DD-r²SCANH gives In2SeBr4 [I4/mmm] a calculated direct band gap of 2.973 eV.
DFT-LDA predicts that MgHgS2 [I-42d, #122] has a calculated direct band gap of 1.053 eV.
HSE06 hybrid DFT gives InScN2 [I-42d, #122] a calculated direct band gap of 3.423 eV.
TPSSh predicts that KLiCdS2 [P3m1] has a calculated direct band gap of 2.478 eV.